surface-fluorinated (-111)-oriented monoclinic HfO2 (fluorine areal density 18.3 nm⁻²), surface F atom (bonded to Hf, and to Al of the adsorbate; 0.1 Å above the adsorbate-free surface's top heavy atom) beside intact adsorbed AlEt3, adsorbed at a surface density of 0.76 × 10¹⁴ per cm²
functional: PBEsol ΔSCF on r²SCAN+rVV10 geometries
remark: its lab check passed, but had no case like this; the surface is metastable, as it has a lower form; partly dissociated, with a bond stretched by over 18%; a bond of the surface opens
binding energy E_b of the fluorine 1s level with respect to the vacuum level of the surface without adsorbates (calibrated to one measured line): 692.92 eV

AlN(0001) surface with three F atoms per four surface Al atoms, surface F atom (bonded to Al; 0.1 Å below the adsorbate-free surface's top heavy atom; one of 4 alike) beside intact adsorbed PH3, adsorbed at a surface density of 1.00 × 10¹⁴ per cm²
functional: r²SCAN ΔSCF on r²SCAN+rVV10 geometries
remark: its lab check passed, but had no case like this; the slab has an unscreened polarization field; the slab's own field lowers the top's lines by roughly 0.55 eV against the substrate's; a bond of the surface opens
binding energy E_b of the fluorine 1s level with respect to the vacuum level of the surface without adsorbates (calibrated to one measured line): 690.53 eV

Si3N4 on (001)-oriented Si, added F atom (bonded to 1 Si at 1.62 Å; 0.2 Å into the Si from the interface) at an N vacancy with added 2 F (charge 0; spin moment 1 μB; at the interface) in a stack
functional: HSE06 ΔSCF
remark: atoms' shifts narrowly missed their lab check; one small model of the interface; the mean of any spin-split line
F 1s BE (vs. Si VBM, calibrated to one measured peak): 684.85 eV

clean (110)-oriented GaAs surface, F atom (bonded to Mo; one of 6 alike) of intact adsorbed MoF6, adsorbed at a surface density of 0.74 × 10¹⁴ per cm²
functional: r²SCAN ΔSCF on r²SCAN+rVV10 geometries
remark: its lab check passed, but had no case like this; less sure, as electrons probably drifted into a level that the hole pulls down
binding energy E_b of the fluorine 1s level with respect to the vacuum level of the surface without adsorbates (calibrated to one measured line): 689.66 eV

hydroxylated h-La2O3(0001) with 10.0 OH nm⁻², F atom (in F5W; bonded to W; F-W 1.90 Å; one of 2 alike) of the adsorbed product of the step O-H* + WF6 → O-WF5* + HF, adsorbed at a surface density of 0.83 × 10¹⁴ per cm²
functional: PBEsol ΔSCF on r²SCAN+rVV10 geometries
remark: its lab check passed, but had no case like this; one of several forms of this termination; the surface is metastable, as it has a lower form; the product may have lower forms; a little less sure, as it converged slowly
binding energy E_b of the fluorine 1s level with respect to the vacuum level of the surface without adsorbates (calibrated to one measured line): 687.75 eV

C-type (bixbyite) In2O3(111) without adsorbates, F atom (in F5W; bonded to W; F-W 1.83 Å; one of 2 alike) of reacted WF6 (split into F5W (on In and O) and F (on In)), adsorbed at a surface density of 0.56 × 10¹⁴ per cm²
functional: r²SCAN ΔSCF on r²SCAN+rVV10 geometries
remark: its lab check passed, but had no case like this; other products may be lower; less sure, as electrons probably drifted into a level that the hole pulls down
binding energy E_b of the fluorine 1s level with respect to the vacuum level of the surface without adsorbates (calibrated to one measured line): 691.57 eV

m-HfO2(001) between two Ti3AlC(001) contacts, added F atom (bonded to 1 Al at 1.90 Å and 4 Ti at 2.13 to 2.17 Å; 4.1 Å into the electrode from the electrode's outer plane) at interstitial F (4.1 Å into the electrode from the electrode's outer plane) in a stack
functional: r²SCAN ΔSCF
remark: atoms' shifts narrowly missed their lab check; one small model of the interface; the stack's own moments are left out
F 1s core-electron binding energy (CEBE) from the Fermi level, with one-line calibration to experiment: 687.51 eV

bare Al(111), F atom (bonded to C; F-C 1.34 Å; one of 2 alike) of intact adsorbed hexafluorobutadiene, coverage 0.91 per nm²
functional: r²SCAN ΔSCF on r²SCAN+rVV10 geometries
remark: its lab check passed, but had no case like this; at best metastable, as a reacted form is lower
E_B(F 1s) (E_F = 0, calibrated to one experimental line): 686.85 eV

clean NiSi(010) surface (indexed in Pnma with b as the shortest axis), F atom (bonded to Ta; F-Ta 1.86 Å; one of 2 alike) of intact adsorbed TaF5, adsorbed at a surface density of 0.89 × 10¹⁴ per cm²
functional: RPBE ΔSCF on r²SCAN+rVV10 geometries
remark: its lab check passed, but had no case like this; the thin slab distorts; the surface is metastable, as it has a lower form; partly dissociated, with a bond stretched by over 18%; at best metastable, as a reacted form is lower
E_B(F 1s) (E_F = 0, calibrated to one experimental line): 684.89 eV

clean (10-10)-oriented GaN surface, F atom (bonded to Ga of the surface; F-surface Ga 1.78 Å) of reacted NF3 (split into N2 (with N from the slab, on Ga) and 3 × F (on Ga)), adsorbed at a surface density of 1.01 × 10¹⁴ per cm²
functional: HSE06 ΔSCF on r²SCAN+rVV10 geometries
remark: its lab check passed, but had no case like this; other products may be lower
binding energy E_b of the fluorine 1s level with respect to the vacuum level of the surface without adsorbates (calibrated to one measured line): 688.08 eV

a-HfO2/a-In3GaZn2O8 stack, added F atom (bonded to 2 In at 2.13 to 2.32 Å and 1 Ga at 2.17 Å; 2.8 Å into the amorphous In3GaZn2O8 from the interface) at an O vacancy with added F (charge +1; 2.8 Å into the amorphous In3GaZn2O8 from the interface) in a stack
functional: r²SCAN ΔSCF on HSE06 geometries
remark: atoms' shifts narrowly missed their lab check; one small model of the interface
F 1s BE vs. amorphous In3GaZn2O8 VBM (calibrated to one measured line): 683.87 eV

pristine (0001) facet of β-phase Si3N4, F atom (bonded to Si of the surface; F-surface Si 1.61 Å) of reacted CF4 (split into CF2 (on N) and 2 × F (on Si)), adsorbed at a surface density of 0.67 × 10¹⁴ per cm²
functional: r²SCAN ΔSCF on r²SCAN+rVV10 geometries
remark: its lab check passed, but had no case like this; the surface is metastable, as it has a lower form; other products may be lower
binding energy E_b of the fluorine 1s level with respect to the vacuum level of the surface without adsorbates (calibrated to one measured line): 691.64 eV

amorphous HfO2 and amorphous SiO2 between TiN(001) electrodes with 1.7 more O per nm², added F atom (bonded to 2 Hf at 2.04 to 2.23 Å and 1 Ti at 2.25 Å; 2.1 Å into the amorphous HfO2 from the electrode's outer plane) at F on O's site (2.1 Å into the amorphous HfO2 from the electrode's outer plane) in a stack
functional: LAK ΔSCF on r²SCAN geometries
remark: atoms' shifts narrowly missed their lab check; one small model of the interface; the stack has a lower, rebuilt form; the oxide's binding energies are probably too high
F 1s core-electron binding energy (CEBE) from the Fermi level, with one-line calibration to experiment: 687.32 eV

clean (100)-oriented MgO surface, F atom (in C4F5; bonded to C; F-C 1.31 Å; one of 2 alike) of reacted hexafluorobutadiene (split into C4F5 (on Mg and O) and F (on Mg)), adsorbed at a surface density of 0.71 × 10¹⁴ per cm²
functional: HSE06 ΔSCF on r²SCAN+rVV10 geometries
remark: its lab check passed, but had no case like this; other products may be lower
binding energy E_b of the fluorine 1s level with respect to the vacuum level of the surface without adsorbates (calibrated to one measured line): 693.21 eV

Si4O5N2 on (001)-oriented Si, added F atom (bonded to 1 Si at 1.60 Å; 0.3 Å into the amorphous Si4O5N2 from the interface) at a Si dangling bond (backed by three Si, a model of the Pb1 centre) with added F (charge 0; 0.4 Å into the Si from the interface) in a stack
functional: PBEsol ΔSCF on HSE06 geometries
remark: atoms' shifts narrowly missed their lab check; one small model of the interface
F 1s BE (vs. Si VBM, calibrated to one measured peak): 685.23 eV

bare α-Al2O3(0001), F atom (in F4W; bonded to W, and to Al of the surface; one of 2 alike) of the adsorbed product of the step WF5* → WF4* + F* (earlier: WF6 dissociates at its bond to F), coverage 0.73 per nm²
functional: r²SCAN ΔSCF on r²SCAN+rVV10 geometries
remark: its lab check passed, but had no case like this; the product may have lower forms
binding energy E_b of the fluorine 1s level with respect to the vacuum level of the surface without adsorbates (calibrated to one measured line): 691.75 eV

Al2O3 on In0.5Ga0.5As(110), added F atom (bonded to 1 Al at 1.74 Å; 2.1 Å into the amorphous Al2O3 from the interface) at an As dangling bond (backed by two Ga and one In) with added F (charge 0; 0.3 Å into the amorphous Al2O3 from the interface) in a stack
functional: HSE06 ΔSCF
remark: atoms' shifts narrowly missed their lab check; one small model of the interface; the alloy is an ordered stand-in; the passivant doesn't stay bonded at the defect; the defect has rebonded away from its first site
F 1s core-level energy below the In0.5Ga0.5As valence band maximum, with one-point calibration to experiment: 684.76 eV